Simulation summary

Calculations on AgGaAl4S8 [P-42m, #111] with r2SCAN yield a per-atom electron population of the occupied S(3p) states of 4.7 and a S 3p-band center vs. VBM (occupied states) of -3.27 eV.
With r2SCAN, we obtain for LiLa2IrO6 [P21/c] a K_0 of 106 GPa.
With HSE06, we obtain for Ca2EuSbO6 [Pc] a calculated smallest direct band-gap energy E_g,dir of 3.19 eV.
With r²SCAN+rVV10, we obtain for Rb2BeGeCl6 [R3m] a mean Bader basin volume V_Bader of Rb of 30.3 Å^3, a mean Bader basin volume V_Bader of Be of 2.1 Å^3, a mean Bader basin volume V_Bader of Ge of 17.9 Å^3 and a mean Bader basin volume V_Bader of Cl of 33.9 Å^3.
Calculations on YMn2Ga2C [P4/mmm] with r2SCAN yield a C11 of 226 GPa, a C12 of 55.5 GPa, a C13 of 68.9 GPa, a C33 of 198 GPa, a C44 of 75.0 GPa and a C66 of 82.6 GPa.
With r2SCAN, we obtain for Pd15Zn4Bi [P4/mmm] a reflectance (λ = 450 nm) of 61 %, a reflectance (λ = 550 nm) of 64 %, a reflectance (λ = 633 nm) of 62 % and a reflectance (λ = 650 nm) of 63 %.
Calculations on Cs2YbP2O7 [Cm, #8] with r2SCAN yield a density of states effective mass for electrons of 0.48 m_e, a CB effective density of states at room temperature of 8.3e+18 cm⁻³, an energy separation to the next conduction band of 1.11 eV and an energy separation between the two highest valence bands of 0.00 eV.
Calculations on Cs2BaP4O12 [I-4, #82] with r2SCAN yield a nearest-neighbour P–O distance of 1.48 Å, a nearest-neighbour Ba–O distance of 2.73 Å and a nearest-neighbour Cs–O distance of 3.06 Å.
Calculations on KTl2CdCl5 [Immm, #71] with r²SCAN+rVV10 yield a m_e*[001] of 0.28 m_e, an electron effective mass along b of 0.42 m_e and an a-axis electron effective mass of 0.54 m_e.
Calculations on Sr3O(OH)4 [P-3m1, #164] with r²SCAN+rVV10 yield an energy separation between the two highest valence bands of 0.00 eV.
With r²SCAN+rVV10, we obtain for Tl2SrHgBr6 [R3, #146] a nearest-neighbour Hg–Br distance of 2.76 Å, a nearest-neighbour Sr–Br distance of 2.98 Å and a nearest-neighbour Tl–Br distance of 3.27 Å.
With r2SCAN, we obtain for CaY2Rh2 [P4/mbm] a reflectance (λ = 450 nm) of 51 %, a reflectance (λ = 550 nm) of 48 %, a reflectance (λ = 633 nm) of 52 % and a reflectance (λ = 650 nm) of 52 %.
Calculations on C12H6F2N2O4Zn [Fdd2, #43] with r²SCAN+rVV10 yield a zz component of the Zn electric-field-gradient tensor in its principal axis system of -4.14 ×10²¹ V/m², an EFG asymmetry parameter η at the Zn site of 0.95, a magnitude of C_Q(Zn) of 12.2 MHz, a highest ν_NQR(Zn) of 3.25 MHz, a zz component of the N electric-field-gradient tensor in its principal axis system of -6.98 ×10²¹ V/m² and an EFG asymmetry parameter η at the N site of 0.16.
With r²SCAN shifted to the HSE06 gap, we obtain for Hf2ON2 [P1, #1] an index of refraction at 46° to the a-axis for a wavelength of 589 nm of 2.55, a refractive index at 589 nm in a direction 39° from the b axis of 2.58 and an index of refraction at 48° to the a-axis for a wavelength of 589 nm of 2.60.
Calculations on BeSb2 [C2/c, #15] with r²SCAN+rVV10 yield a C44 of 45.9 GPa, a C55 of 45.9 GPa, a C66 of 45.7 GPa, a C15 of 0.2 GPa, a C25 of -0.1 GPa and a C35 of 0.2 GPa.
Calculations on Rb2MnO4 [Pnma] with r²SCAN+U yield a m_e* of 5.10 m_e.
Calculations on Ba3In8Ga3 [C2/m, #12] with r2SCAN yield a Drude plasma energy ħΩ_p of 4.05 eV, an RMS Fermi velocity of 6.55 ×10⁵ m/s, a ρλ of 21.3 ×10⁻¹⁶ Ω m², a smallest intraband plasma frequency of 3.87 eV, a highest plasma frequency ω_p in any direction of 4.14 eV and a ρλ product along the best axis of 19.4 ×10⁻¹⁶ Ω m².
Calculations on RbVCl2F [P4/mmm, #123] with r²SCAN+U yield a density of states effective mass for electrons of 5.6 m_e, a CB effective density of states at room temperature of 3.4e+20 cm⁻³, an energy separation to the next conduction band of the same spin of 0.46 eV, an effective mass (holes) of 10 m_e, a density-of-states mass m_d* for holes of 20 m_e and a N_v at room temperature of 2.2e+21 cm⁻³.
With r2SCAN, we obtain for Nb6Mo5Ir [Immm, #71] a Drude plasma energy ħΩ_p of 5.63 eV, an RMS Fermi velocity of 6.12 ×10⁵ m/s, a ρλ of 10.1 ×10⁻¹⁶ Ω m², a smallest intraband plasma frequency of 5.38 eV, a highest plasma frequency ω_p in any direction of 5.93 eV and a ρλ product along the best axis of 9.49 ×10⁻¹⁶ Ω m².
Calculations on Y2ScAg2 [P4/mbm, #127] with r2SCAN yield a local magnetic moment on Y of 0.13 μ_B, a local magnetic moment on Sc of 0.51 μ_B and a local magnetic moment on Ag of 0.04 μ_B.
Calculations on rhombohedral GdCr3(BO3)4 with r²SCAN+U yield an ab-plane effective electron mass of 3.7 m_e and a m_e*[001] of 4.7 m_e.
Calculations on AgCl4F [C2/c, #15] with r²SCAN+rVV10 yield an a-axis electron effective mass of 0.65 m_e, an electron effective mass along b of 3.1 m_e and an out-of-plane (⊥ ab) electron effective mass m* of 5.1 m_e.
Calculations on CaPb2O2Cl2 [C2/m, #12] with r²SCAN+rVV10 yield a C44 of 19.6 GPa, a C55 of 7.9 GPa, a C66 of 19.5 GPa, a C15 of -1.8 GPa, a C25 of -3.7 GPa and a C35 of -6.2 GPa.
With r2SCAN, we obtain for Hf4NbRu5 [P4/mmm, #123] a volume of 16.6 Å³ per atom.
Calculations on RbGaSn2F8 [P-1, #2] with r²SCAN+rVV10 yield a per-atom electron population of the occupied Rb(4p) states of 6.0, a Rb 4p-band center vs. VBM (occupied states) of -9.21 eV, a per-atom electron population of the occupied Ga(4s) states of 0.4, a Ga 4s-band center vs. VBM (occupied states) of -7.62 eV, a per-atom electron population of the occupied Ga(4p) states of 0.6 and a Ga 4p-band center vs. VBM (occupied states) of -5.55 eV.
With r²SCAN+U, we obtain for MnNbF6 [P-1, #2] a zz component of the Mn electric-field-gradient tensor in its principal axis system of 1.81 ×10²¹ V/m², an EFG asymmetry parameter η at the Mn site of 0.33, a magnitude of C_Q(Mn) of 14.4 MHz, a highest ν_NQR(Mn) of 4.23 MHz, a zz component of the Nb electric-field-gradient tensor in its principal axis system of -11.6 ×10²¹ V/m² and an EFG asymmetry parameter η at the Nb site of 0.91.
With r2SCAN, we obtain for LaPd6Ge4 [P-6m2, #187] a mean Bader basin volume V_Bader of La of 20.7 Å^3, a mean Bader basin volume V_Bader of Pd of 17.4 Å^3 and a mean Bader basin volume V_Bader of Ge of 15.0 Å^3.
With r2SCAN, we obtain for Cs2TiGe3O9 [P6_3/m, #176] an average Bader charge of Cs of 0.89 e, an average Bader charge of Ti of 2.45 e, an average Bader charge of Ge of 2.48 e and an average Bader charge of O of -1.29 e.
Calculations on LaPdAg2 [Cmcm, #63] with r2SCAN yield a K_0 of 87 GPa.
With r2SCAN, we obtain for Ta3B4 [Immm, #71] a free-carrier plasma energy without interband screening of 6.12 eV, a smallest eigenvalue of the unscreened plasma frequency tensor of 5.68 eV, a lowest plasmon energy of 23.75 eV, a plasmonic quality factor −ε_1/ε_2 at 633 nm of 0.16, a fraction of incident sunlight absorbed by an opaque specimen of 38 % and a visible light transmission (VLT) through a 10 nm film of 26 %.
Calculations on Gd2Ti3Ge4 [Pnma, #62] with r2SCAN yield an average Bader charge of Gd of 1.40 e, an average Bader charge of Ti of 1.22 e and an average Bader charge of Ge of -1.61 e.
Calculations on La3GaN [Pm-3m, #221] with r²SCAN+rVV10 yield a wavelength at the reflectance minimum of 520 nm and a R_min at the reflectivity dip of 49 %.